Relaxed structures from a DFT study of interstitial H near the interface of ZrO2/SiO2 on Si(001)

They can include metastable forms and reference structures, such as a clean host or a free molecule. Learned potentials proposed many of the starting structures, and made any amorphous part.

A periodic cell (H5O130Si122Zr33, charge -1), relaxed in r2SCAN:
290
Lattice="10.8885 0 0 0 10.8885 0 1.0815 -0.3679 38.1182" pbc="T T T"
O 2.823 2.763 0.164
Si 1.908 7.122 0.244
Si 3.988 3.905 0.284
O 8.259 8.161 0.292
Si 1.564 1.758 0.415
Si 4.064 9.427 0.422
Si 9.35 9.37 0.354
Si 7.173 6.982 0.538
Si 7.472 1.864 0.61
Si 9.15 3.624 0.633
Si 0.196 8.218 1.521
Si 2.794 0.088 1.632
Si 2.931 5.538 1.647
Si 5.623 2.842 1.673
Si 8.392 0.088 1.804
Si 8.287 5.42 1.849
Si 5.577 8.215 1.751
Si 0.067 2.786 1.86
Si 4.231 1.423 2.992
Si 9.762 6.857 3.008
Si 1.482 9.569 3.008
Si 1.52 4.207 3.052
Si 4.258 6.83 3.109
Si 6.955 9.6 3.086
Si 9.742 1.347 3.235
Si 6.885 4.142 3.19
Si 5.568 0.065 4.417
Si 2.882 2.789 4.38
Si 0.178 5.53 4.445
Si 2.861 8.225 4.396
Si 8.359 8.205 4.387
Si 0.217 -0.015 4.514
Si 8.306 2.751 4.479
Si 5.579 5.511 4.535
Si 1.565 1.416 5.803
Si 6.938 1.393 5.809
Si 4.207 4.116 5.819
Si 9.695 4.14 5.797
Si 1.528 6.878 5.8
Si 7.004 6.872 5.814
Si 9.692 9.534 5.816
Si 4.228 9.575 5.788
Si 8.321 0.029 7.141
Si 2.902 0.055 7.183
Si 5.593 2.763 7.161
Si 11.06 2.767 7.153
Si 2.869 5.505 7.157
Si 8.343 5.489 7.182
Si 5.617 8.227 7.158
Si 11.051 8.19 7.184
Si 4.274 1.409 8.55
Si 9.678 1.394 8.501
Si 1.523 4.147 8.518
Si 6.96 4.113 8.523
Si 4.256 6.839 8.518
Si 1.526 9.56 8.525
Si 6.987 9.575 8.531
Si 9.7 6.84 8.562
Si 11.015 0.009 9.859
Si 5.654 0.053 9.898
Si 8.309 2.737 9.881
Si 2.916 2.813 9.865
Si 5.61 5.475 9.891
Si 11.056 5.472 9.912
Si 2.911 8.209 9.884
Si 8.327 8.205 9.909
Si 1.525 1.407 11.105
Si 9.649 4.108 11.231
Si 1.547 6.846 11.248
Si 4.319 9.558 11.231
Si 6.991 1.385 11.319
Si 4.281 4.13 11.304
Si 6.955 6.838 11.258
Si 9.667 9.564 11.3
Si 2.931 0.109 12.432
Si 11.028 2.68 12.473
Si 2.928 5.538 12.64
Si 8.304 5.481 12.616
Si 11.072 8.198 12.612
Si 8.293 -0.013 12.733
Si 5.642 2.753 12.694
Si 5.648 8.202 12.67
Si 1.5 4.061 13.756
Si 1.638 9.627 13.778
Si 4.245 1.33 13.965
Si 9.754 1.343 13.968
Si 9.702 6.835 13.97
Si 6.983 4.135 14.075
Si 4.226 6.93 14.087
Si 6.973 9.502 14.198
Si 2.597 2.533 15.112
Si 10.908 5.204 15.116
Si 0.529 0.198 15.205
Si 8.699 2.981 15.24
Si 3.249 8.786 15.249
Si 5.061 10.419 15.277
Si 5.82 5.776 15.364
Si 8.215 7.863 15.507
O 1.535 1.409 15.649
O 9.812 4.105 15.716
O 7.026 6.787 15.804
H 0.81 5.835 16.195
O 3.044 3.332 16.453
O 8.16 2.198 16.568
O 11.175 10.256 16.601
H 5.327 -0.033 16.678
O 2.458 8.65 16.709
O 5.097 5.413 16.776
O 8.889 8.107 16.991
Si 1.263 9.367 17.57
O 6.46 3.552 17.943
Si 2.573 3.387 18.005
O 10.012 5.925 18.026
Si 7.85 2.727 18.072
O 1.052 3.993 18.099
Si 5.301 4.655 18.184
Si 9.766 7.515 18.24
O 11.207 8.252 18.256
O 9.218 3.487 18.54
O 2.643 1.905 18.616
O 3.812 4.211 18.684
Si 10.492 4.512 18.691
O 1.966 10.264 18.713
O 7.457 1.514 19.036
O 5.937 5.582 19.347
Si 2.063 0.749 19.575
O 8.992 7.762 19.665
O 11.452 1.233 19.971
O 6.64 10.098 20.046
Si 7.529 0.555 20.327
O 10.743 4.76 20.254
O 9.12 0.241 20.507
O 2.959 0.553 20.898
Si 6.406 5.201 20.86
Si 10.384 1.007 21.143
O 7.854 4.542 21.096
Si 9.216 8.01 21.265
Zr 5.981 8.815 21.396
O 5.323 4.149 21.491
O 6.399 6.668 21.564
O 10.429 8.938 21.588
O 7.076 1.221 21.717
O 3.283 5.736 21.739
O 10.039 2.406 21.943
Zr 9.746 4.456 21.888
O 4.128 8.213 21.914
O 9.343 6.599 22.108
O 7.888 8.611 22.089
O 2.904 3.115 22.206
Si 3.932 4.346 22.26
O 1.547 7.624 22.27
O 11.017 0.253 22.432
Si 3.032 7.155 22.463
O 5.326 10.318 22.66
Zr 3.211 0.997 22.828
O 11.339 4.795 23.206
Zr 0.696 9.195 23.214
Zr 7.621 6.645 23.408
O 2.586 9.932 23.366
Zr 6.611 0.846 23.634
O 4.923 1.953 23.701
O 1.643 1.77 23.803
O 3.891 4.575 23.912
O 6.505 5.014 23.902
O 8.898 4.864 23.997
Zr 10.463 1.494 24.092
O 8.447 1.973 24.089
O 3.379 7.187 24.127
O 5.911 7.632 24.099
Zr 1.89 3.793 24.229
Zr 4.443 9.199 24.257
Zr 10.472 6.003 24.833
O 11.505 7.814 24.801
O 8.78 7.456 24.858
O 10.693 10.564 24.868
O 6.285 10.125 24.969
Zr 7.555 3.611 25.135
Zr 5.064 5.924 25.077
O 3.763 0.271 25.193
O 11.03 3.063 25.34
O 6.627 1.657 25.649
O 1.427 5.442 25.564
Zr 4.579 2.181 25.865
O 2.751 2.991 25.978
O 5.634 3.997 26.019
Zr 2.179 7.273 26.171
O 3.774 8.713 26.166
O 6.752 6.249 26.409
O 3.809 5.982 26.637
O 8.638 9.754 26.614
O 9.819 5.976 26.704
Zr 6.837 -0.255 26.876
Zr 8.346 7.581 26.883
O 1.526 0.745 27.003
O 8.051 3.729 27.034
O 1.35 9.087 27.046
Zr 10.565 10.353 26.963
Zr 3.074 10.416 27.075
O 9.98 1.422 27.154
Zr 0.985 2.698 27.261
O 4.775 0.835 27.477
O 6.552 8.788 27.7
Zr 6.55 4.889 28.003
O 10.027 7.956 28.116
O 1.947 6.825 28.217
O 7.343 1.109 28.299
O 10.453 3.906 28.314
O 2.315 3.701 28.44
O 4.965 3.611 28.529
Zr 8.968 2.457 28.569
Zr 3.411 5.421 28.659
O 8.046 6.201 28.67
Zr 9.996 5.853 28.897
O 5.271 6.348 29.012
O 2.846 9.648 29.064
O 10.661 10.304 29.06
Zr 0.87 8.475 29.222
Zr 5.675 1.843 29.352
O 0.897 1.842 29.512
O 7.341 3.431 29.553
Zr 5.926 8.27 29.579
O 5.524 10.487 29.809
O 3.783 1.473 30.021
O 11.076 6.896 30.25
Zr 2.368 2.905 30.372
O 9.259 1.812 30.466
O 2.918 5.011 30.523
O 7.539 8.188 30.602
Zr 3.713 10.336 30.692
Zr 10.941 0.443 30.808
O 9.567 4.588 30.869
O 4.586 8.488 31.077
O 0.933 9.335 31.137
O 5.866 2.494 31.414
Zr 7.948 3.201 31.588
O 2.012 0.862 31.769
O 1.057 3.588 31.845
Si 10.605 4.459 32.091
Si 7.836 8.334 32.19
O 3.523 3.333 32.274
O 7.124 4.902 32.283
O 2.576 7.153 32.287
O 9.936 0.158 32.526
O 9.264 7.723 32.499
Zr 11.29 7.891 32.609
O 7.579 9.879 32.584
Si 4.863 2.567 32.698
Zr 2.543 5.149 32.68
O 11.283 5.771 32.692
O 7.796 1.663 32.837
O 3.213 9.807 32.862
O 6.584 7.532 32.961
O 4.317 1.071 33.067
Zr 4.159 7.918 33.147
Si 8.458 0.232 33.165
Si 2.789 0.452 33.16
O 9.766 3.609 33.246
O 4.793 5.885 33.224
Si 6.434 5.893 33.323
O 5.468 3.288 34.033
H 1.331 7.203 34.126
O 10.931 9.024 34.253
O 1.962 0.785 34.477
O 2.315 5.25 34.62
O 7.23 5.782 34.742
O 8.299 0.103 34.793
Si 9.997 3.476 34.9
O 3.397 7.706 34.956
O 11.505 2.876 35.251
O 3.491 2.55 35.513
O 8.778 2.583 35.456
O 9.711 4.968 35.463
Si 2.187 6.669 35.473
O 9.176 7.53 35.525
Si 1.96 1.959 35.604
Si 5.116 2.808 35.562
O 6.206 1.59 35.746
Si 8.515 6.067 35.7
Si 10.597 8.362 35.674
Si 7.826 1.295 35.77
O 11.729 7.325 36.216
O 5.419 3.826 36.806
O 2.742 6.035 36.949
O 10.54 9.463 36.905
O 1.859 1.276 37.078
O 7.903 5.947 37.208
O 8.162 0.85 37.278
H 10.703 3.678 37.417
H 5.82 9.657 37.358
O 4.057 7.952 38.037

A periodic cell (H5O130Si122Zr33, charge -1), relaxed in r2SCAN:
290
Lattice="10.8885 0 0 0 10.8885 0 1.0815 -0.3679 38.1182" pbc="T T T"
O 2.883 2.713 0.209
O 8.339 8.09 0.246
Si 4.057 3.846 0.308
Si 9.477 9.251 0.298
Si 2.022 7.032 0.391
Si 4.129 9.372 0.448
Si 1.63 1.702 0.461
Si 7.228 6.931 0.481
Si 7.528 1.772 0.569
Si 9.206 3.553 0.625
Si 0.262 8.128 1.568
Si 2.858 0.03 1.658
Si 8.497 0.003 1.74
Si 5.7 2.763 1.67
Si 3.044 5.448 1.743
Si 5.661 8.159 1.749
Si 8.325 5.357 1.815
Si 0.122 2.739 1.88
Si 4.3 1.364 3.005
Si 9.8 6.772 3.018
Si 1.549 9.508 3.029
Si 1.578 4.139 3.094
Si 4.361 6.787 3.148
Si 7.049 9.546 3.063
Si 9.798 1.276 3.221
Si 6.946 4.082 3.183
Si 5.65 0.003 4.409
Si 2.947 2.721 4.401
Si 8.421 8.145 4.391
Si 2.932 8.168 4.415
Si 8.366 2.687 4.47
Si 0.23 5.469 4.465
Si 0.272 10.816 4.52
Si 5.66 5.447 4.556
Si 6.998 1.34 5.811
Si 1.623 1.354 5.814
Si 4.267 4.063 5.83
Si 9.75 4.072 5.804
Si 1.584 6.824 5.81
Si 7.073 6.816 5.829
Si 4.302 9.524 5.793
Si 9.75 9.476 5.822
Si 8.378 -0.025 7.145
Si 2.966 -0.001 7.189
Si 0.23 2.708 7.162
Si 5.651 2.708 7.167
Si 8.407 5.43 7.192
Si 2.924 5.451 7.166
Si 0.22 8.138 7.192
Si 5.677 8.17 7.167
Si 9.731 1.341 8.508
Si 1.575 4.095 8.525
Si 7.012 4.062 8.529
Si 4.308 6.79 8.524
Si 1.583 9.509 8.531
Si 7.041 9.526 8.537
Si 4.327 1.361 8.556
Si 9.758 6.788 8.569
Si 5.706 0.005 9.902
Si 11.07 -0.04 9.865
Si 8.36 2.687 9.886
Si 2.967 2.765 9.873
Si 5.661 5.425 9.896
Si 11.109 5.422 9.92
Si 2.963 8.161 9.89
Si 8.38 8.156 9.914
Si 1.573 1.362 11.113
Si 9.694 4.064 11.235
Si 4.365 9.517 11.234
Si 7.038 1.34 11.324
Si 4.329 4.085 11.311
Si 1.597 6.8 11.254
Si 7.001 6.794 11.262
Si 9.718 9.517 11.304
Si 2.979 0.068 12.442
Si 11.071 2.637 12.476
Si 8.348 5.438 12.62
Si 2.975 5.495 12.645
Si 11.12 8.153 12.617
Si 8.339 -0.058 12.735
Si 5.689 2.71 12.7
Si 5.69 8.162 12.669
Si 1.539 4.023 13.755
Si 1.678 9.588 13.785
Si 4.288 1.294 13.976
Si 9.791 1.307 13.972
Si 9.742 6.796 13.974
Si 7.02 4.101 14.08
Si 4.263 6.9 14.089
Si 7.01 9.462 14.194
Si 2.632 2.5 15.115
Si 10.948 5.166 15.119
Si 0.564 0.163 15.204
Si 8.735 2.946 15.243
Si 3.285 8.754 15.264
Si 5.103 10.381 15.284
Si 5.853 5.747 15.364
Si 8.249 7.829 15.502
O 1.575 1.369 15.647
O 9.855 4.064 15.717
O 7.068 6.747 15.806
H 0.853 5.796 16.197
O 3.055 3.313 16.453
O 8.189 2.172 16.572
O 11.203 10.223 16.599
H 5.381 -0.076 16.684
O 2.494 8.632 16.725
O 5.104 5.405 16.767
O 8.92 8.096 16.981
Si 1.29 9.345 17.58
O 6.483 3.558 17.912
Si 2.584 3.372 18.006
O 10.025 5.911 18.014
Si 7.863 2.721 18.067
O 1.066 3.982 18.109
Si 5.314 4.645 18.176
Si 9.785 7.501 18.236
O 11.231 8.227 18.259
O 9.23 3.477 18.542
O 2.651 1.888 18.613
O 3.828 4.193 18.678
Si 10.503 4.503 18.693
O 1.972 10.251 18.725
O 7.442 1.521 19.033
O 5.939 5.572 19.34
Si 2.059 0.744 19.579
O 8.998 7.755 19.652
O 11.444 1.237 19.954
O 6.631 10.106 20.039
Si 7.518 0.563 20.325
O 10.74 4.768 20.255
O 9.11 0.258 20.5
O 2.942 0.563 20.909
Si 6.387 5.211 20.864
Si 10.377 1.023 21.131
O 7.836 4.554 21.106
Si 9.204 8.022 21.251
Zr 5.96 8.832 21.393
O 5.298 4.166 21.496
O 6.378 6.684 21.551
O 10.406 8.967 21.57
O 7.062 1.232 21.711
O 3.259 5.751 21.729
O 10.026 2.422 21.932
Zr 9.73 4.476 21.886
O 4.102 8.233 21.888
O 9.332 6.618 22.105
O 7.874 8.621 22.073
O 2.871 3.135 22.205
O 1.524 7.648 22.242
Si 3.903 4.362 22.26
O 11.018 0.279 22.422
Si 3.007 7.176 22.441
O 5.301 10.342 22.646
Zr 3.18 1.026 22.841
O 11.313 4.813 23.209
Zr 0.671 9.211 23.196
Zr 7.603 6.675 23.4
O 2.558 9.947 23.361
Zr 6.575 0.876 23.626
O 4.896 1.993 23.686
O 1.617 1.801 23.825
O 3.858 4.596 23.912
O 6.477 5.052 23.892
O 8.869 4.885 23.99
Zr 10.431 1.531 24.075
O 8.413 2.002 24.078
O 3.352 7.21 24.105
O 5.885 7.667 24.073
Zr 1.858 3.824 24.244
Zr 4.415 9.224 24.236
Zr 10.429 6.017 24.849
O 11.469 7.827 24.774
O 10.638 10.595 24.846
O 8.744 7.469 24.87
O 6.244 10.16 24.959
Zr 7.514 3.638 25.119
Zr 5.034 5.963 25.065
O 3.723 0.324 25.156
O 10.989 3.095 25.341
O 6.586 1.691 25.643
O 1.395 5.467 25.566
Zr 4.542 2.231 25.863
O 2.709 3.037 26.018
O 5.594 4.039 26
Zr 2.144 7.304 26.146
O 3.721 8.756 26.132
O 6.708 6.292 26.413
O 3.779 6.031 26.621
O 8.593 9.757 26.634
O 9.788 6.001 26.716
Zr 6.8 -0.223 26.868
Zr 8.318 7.582 26.908
Zr 10.508 10.408 26.933
O 1.465 0.787 27.008
O 7.989 3.761 27.017
O 1.285 9.121 27.004
Zr 3.028 10.468 27.029
O 9.906 1.458 27.131
Zr 0.926 2.742 27.277
O 4.696 0.88 27.464
O 6.451 8.851 27.691
Zr 6.494 4.922 28
O 1.894 6.85 28.19
O 9.983 7.949 28.16
O 7.242 1.141 28.307
O 10.373 3.924 28.284
Zr 8.874 2.485 28.541
O 4.888 3.657 28.499
O 2.197 3.784 28.504
Zr 3.377 5.439 28.641
O 8.028 6.185 28.668
Zr 9.961 5.847 28.963
O 5.228 6.405 28.977
O 2.86 9.638 28.98
O 10.611 10.335 29.027
Zr 0.86 8.518 29.134
Zr 5.554 1.867 29.379
O 11.707 1.9 29.53
O 7.261 3.467 29.538
Zr 5.752 8.351 29.546
O 5.382 10.566 29.835
O 3.646 1.544 30.042
O 11.078 6.989 30.305
O 9.169 1.811 30.426
Zr 2.22 3.027 30.457
O 3.006 5.13 30.543
O 7.397 8.248 30.512
Zr 3.548 10.397 30.685
Zr 10.848 0.511 30.765
O 9.539 4.618 30.815
O 1.051 9.449 31.017
O 4.476 8.554 31.114
O 5.784 2.536 31.418
Zr 7.908 3.287 31.544
O 1.883 0.979 31.833
O 0.949 3.981 31.765
Si 7.738 8.487 32.075
O 6.964 4.934 32.2
O 3.422 3.399 32.305
Si 10.34 4.791 32.304
O 9.249 8.068 32.318
O 2.484 7.312 32.411
Zr 11.234 8.001 32.36
O 7.412 10.026 32.448
O 9.857 0.105 32.482
Zr 2.463 5.265 32.627
Si 4.783 2.646 32.702
O 7.79 1.766 32.83
H 9.185 5.545 32.89
O 11.358 5.997 32.874
O 6.616 7.62 32.938
O 3.149 9.897 32.872
Si 8.372 0.292 33.095
O 4.236 1.156 33.092
Si 2.716 0.535 33.182
O 4.777 6.036 33.205
Zr 4.11 8.025 33.188
O 9.965 3.424 33.28
Si 6.417 5.979 33.269
O 5.413 3.339 34.046
O 11.24 8.79 34.188
O 1.932 0.78 34.541
O 2.475 5.23 34.617
O 8.224 0.07 34.718
O 7.228 5.814 34.68
Si 10.051 3.386 34.912
O 3.414 7.668 35.05
O 11.559 2.873 35.393
O 9.3 7.445 35.427
O 8.852 2.476 35.499
O 9.687 4.867 35.47
O 3.511 2.522 35.586
Si 5.126 2.814 35.569
Si 8.544 6.02 35.619
Si 2.465 6.47 35.639
Si 10.78 8.141 35.578
O 6.226 1.604 35.731
Si 1.987 1.931 35.684
Si 7.83 1.244 35.752
O 11.849 6.994 35.968
O 5.447 3.811 36.834
O 10.802 9.22 36.832
O 1.916 1.199 37.139
O 2.895 5.882 37.106
O 7.922 5.965 37.137
O 8.155 0.744 37.256
H 10.784 3.645 37.435
H 5.852 9.585 37.358
O 4.118 7.878 38.102

A periodic cell (H5O130Si122Zr33, charge +1), relaxed in r2SCAN:
290
Lattice="10.8885 0 0 0 10.8885 0 1.0815 -0.3679 38.1182" pbc="T T T"
O 2.855 2.737 0.14
O 8.323 8.108 0.198
Si 4.039 3.857 0.312
Si 9.447 9.282 0.3
Si 4.101 9.383 0.444
Si 1.606 1.732 0.455
Si 7.201 6.974 0.524
Si 1.997 7.058 0.456
Si 7.511 1.796 0.603
Si 9.181 3.574 0.636
Si 2.835 0.051 1.645
Si 0.232 8.165 1.587
Si 5.675 2.782 1.68
Si 8.478 0.022 1.757
Si 8.311 5.388 1.821
Si 3.037 5.457 1.759
Si 5.635 8.198 1.77
Si 0.107 2.765 1.879
Si 4.274 1.382 3.008
Si 9.78 6.798 3.032
Si 1.533 9.541 3.037
Si 1.562 4.157 3.105
Si 7.03 9.573 3.083
Si 9.789 1.298 3.225
Si 6.93 4.107 3.185
Si 4.349 6.808 3.161
Si 5.63 0.031 4.418
Si 2.931 2.74 4.41
Si 2.916 8.193 4.418
Si 8.402 8.169 4.405
Si 0.26 -0.044 4.53
Si 8.352 2.711 4.469
Si 0.216 5.494 4.471
Si 5.651 5.469 4.566
Si 1.61 1.377 5.826
Si 6.985 1.367 5.813
Si 4.254 4.085 5.833
Si 9.735 4.096 5.807
Si 1.571 6.849 5.814
Si 7.059 6.839 5.84
Si 4.286 9.546 5.798
Si 9.736 9.502 5.828
Si 8.365 0.001 7.147
Si 2.954 0.021 7.195
Si 0.216 2.734 7.166
Si 5.64 2.734 7.17
Si 2.913 5.476 7.167
Si 8.396 5.453 7.197
Si 0.208 8.163 7.196
Si 5.663 8.195 7.172
Si 9.719 1.365 8.51
Si 1.565 4.12 8.526
Si 7.002 4.086 8.532
Si 4.296 6.813 8.526
Si 1.572 9.532 8.534
Si 7.03 9.551 8.538
Si 4.318 1.384 8.557
Si 9.748 6.812 8.571
Si 5.698 0.03 9.903
Si 11.059 -0.016 9.864
Si 8.35 2.712 9.886
Si 2.959 2.789 9.87
Si 11.102 5.448 9.92
Si 5.652 5.45 9.896
Si 2.953 8.184 9.891
Si 8.371 8.182 9.912
Si 1.565 1.385 11.108
Si 9.687 4.089 11.231
Si 4.357 9.54 11.231
Si 7.031 1.364 11.323
Si 4.321 4.108 11.308
Si 1.588 6.825 11.254
Si 6.993 6.821 11.258
Si 9.708 9.542 11.304
Si 2.972 0.091 12.436
Si 11.064 2.661 12.468
Si 2.968 5.518 12.64
Si 8.344 5.467 12.613
Si 11.113 8.18 12.616
Si 8.332 -0.033 12.735
Si 5.682 2.733 12.696
Si 5.684 8.187 12.666
Si 1.532 4.045 13.748
Si 1.673 9.614 13.781
Si 4.284 1.314 13.968
Si 9.789 1.332 13.966
Si 9.737 6.822 13.971
Si 7.018 4.126 14.068
Si 4.258 6.921 14.081
Si 7.003 9.489 14.193
Si 2.628 2.52 15.1
Si 10.945 5.19 15.111
Si 0.564 0.192 15.2
Si 8.736 2.978 15.228
Si 5.854 5.772 15.348
Si 3.281 8.772 15.253
Si 5.094 10.403 15.281
Si 8.241 7.854 15.495
O 1.573 1.397 15.658
O 9.853 4.092 15.727
O 7.062 6.771 15.81
H 0.85 5.819 16.19
O 3.069 3.341 16.436
O 8.183 2.206 16.562
O 11.199 10.248 16.598
H 5.367 -0.053 16.683
O 2.486 8.636 16.717
O 5.112 5.417 16.758
O 8.908 8.116 16.986
Si 1.285 9.356 17.56
Si 2.597 3.394 17.98
O 6.486 3.576 17.951
O 10.028 5.929 18.016
Si 7.87 2.742 18.052
O 1.074 3.991 18.102
Si 5.311 4.666 18.161
Si 9.784 7.52 18.222
O 11.223 8.255 18.269
O 2.676 1.908 18.592
O 9.234 3.492 18.555
O 3.828 4.217 18.677
Si 10.511 4.516 18.662
O 1.978 10.258 18.715
O 7.471 1.533 19.024
O 5.927 5.602 19.338
Si 2.071 0.761 19.531
O 9.002 7.751 19.66
O 0.574 1.269 19.925
O 6.656 10.114 20.024
O 10.751 4.776 20.239
Si 7.545 0.573 20.301
O 9.132 0.254 20.502
Si 6.376 5.211 20.843
O 2.951 0.577 20.879
Si 10.405 1.03 21.096
O 7.833 4.58 21.122
Si 9.202 8.015 21.249
Zr 5.974 8.823 21.334
O 5.304 4.154 21.487
O 6.348 6.672 21.57
O 10.381 8.978 21.602
O 7.085 1.233 21.698
O 3.27 5.757 21.737
Zr 9.738 4.48 21.841
O 10.038 2.415 21.928
O 4.129 8.241 21.982
O 9.346 6.619 22.123
O 7.854 8.598 22.066
O 2.863 3.146 22.197
Si 3.911 4.36 22.244
O 1.535 7.66 22.241
O 11.08 0.295 22.384
Si 3.011 7.172 22.457
O 5.347 10.315 22.627
Zr 3.165 1.025 22.789
O 11.31 4.818 23.201
Zr 0.681 9.226 23.177
Zr 7.589 6.637 23.373
O 2.575 9.961 23.361
Zr 6.593 0.864 23.591
O 4.897 1.962 23.666
O 1.631 1.812 23.825
O 3.876 4.577 23.907
O 6.476 5.011 23.923
Zr 10.444 1.546 24.013
O 8.867 4.874 23.998
O 8.424 2.005 24.079
O 3.335 7.187 24.129
O 5.888 7.616 24.127
Zr 1.867 3.832 24.214
Zr 4.437 9.198 24.202
Zr 10.428 6.021 24.809
O 11.458 7.841 24.769
O 10.64 10.615 24.823
O 8.723 7.457 24.858
O 6.254 10.143 24.95
Zr 7.538 3.624 25.13
Zr 5.041 5.935 25.072
O 3.735 0.308 25.183
O 10.99 3.095 25.326
O 6.597 1.677 25.634
O 1.383 5.472 25.557
Zr 4.546 2.208 25.81
O 2.72 3.038 25.995
O 5.604 4.016 26.059
Zr 2.131 7.321 26.107
O 3.728 8.745 26.129
O 6.702 6.276 26.449
O 3.757 6.013 26.623
O 8.607 9.767 26.616
O 9.778 5.996 26.7
Zr 6.81 -0.223 26.837
Zr 8.302 7.589 26.866
Zr 10.527 10.418 26.89
O 1.486 0.792 26.998
O 8.008 3.744 27.049
O 1.296 9.132 26.999
Zr 3.052 10.463 27.015
O 9.939 1.468 27.142
Zr 0.938 2.742 27.216
O 4.73 0.89 27.471
O 6.484 8.838 27.69
Zr 6.512 4.905 28.018
O 9.99 7.953 28.129
O 1.87 6.848 28.176
O 7.284 1.119 28.322
O 10.405 3.928 28.337
Zr 8.907 2.482 28.544
O 2.245 3.764 28.461
O 4.902 3.665 28.607
Zr 3.369 5.468 28.571
O 8.032 6.182 28.688
Zr 9.971 5.882 28.878
O 5.197 6.395 28.989
O 2.83 9.639 29.006
O 10.623 10.338 29.023
Zr 0.851 8.522 29.122
Zr 5.616 1.857 29.352
O 0.877 1.871 29.532
Zr 5.777 8.335 29.531
O 7.304 3.452 29.567
O 5.404 10.491 29.84
O 3.716 1.488 30.034
Zr 2.336 2.936 30.343
O 11.051 6.979 30.288
O 9.246 1.857 30.464
O 2.857 5.169 30.519
O 7.378 8.207 30.562
Zr 3.578 10.349 30.684
Zr 10.874 0.477 30.76
O 9.559 4.655 30.948
O 4.441 8.479 31.11
O 0.985 9.384 31.052
O 5.856 2.47 31.43
Zr 7.928 3.24 31.576
O 1.943 0.895 31.794
O 1.087 3.712 31.849
Si 7.683 8.405 32.135
O 3.545 3.424 32.219
Si 10.604 4.52 32.16
O 7.042 4.936 32.256
Zr 11.142 7.926 32.332
O 9.146 7.85 32.414
O 9.853 0.018 32.455
Zr 2.577 5.256 32.488
O 2.429 7.267 32.469
O 7.414 9.947 32.528
Si 4.845 2.613 32.7
O 7.842 1.709 32.84
O 11.277 5.844 32.802
O 3.194 9.868 32.92
O 6.479 7.578 32.958
Si 8.394 0.225 33.124
O 4.24 1.155 33.106
Si 2.733 0.511 33.181
O 4.696 5.937 33.178
Zr 4.112 8.019 33.163
O 9.82 3.61 33.291
Si 6.359 5.922 33.3
O 5.447 3.334 34.039
O 11.171 8.748 34.145
O 1.891 0.813 34.498
O 8.27 0.051 34.748
O 2.363 5.214 34.711
O 7.181 5.822 34.704
Si 10.012 3.464 34.942
O 3.409 7.61 35.028
H 1.763 4.521 35.056
O 11.616 3.018 35.28
O 9.227 7.48 35.434
O 8.885 2.466 35.466
O 3.503 2.555 35.519
O 9.638 4.929 35.495
Si 5.144 2.81 35.573
Si 10.701 8.186 35.578
O 6.245 1.598 35.703
Si 1.991 1.943 35.66
Si 8.467 6.068 35.684
Si 2.415 6.561 35.734
Si 7.85 1.234 35.767
O 11.784 7.029 35.951
O 5.444 3.816 36.817
O 10.768 9.261 36.813
O 1.877 1.25 37.107
O 2.82 5.908 37.148
O 7.848 5.999 37.177
O 8.168 0.774 37.267
H 5.819 9.578 37.339
H 10.735 3.614 37.415
O 4.094 7.878 38.083
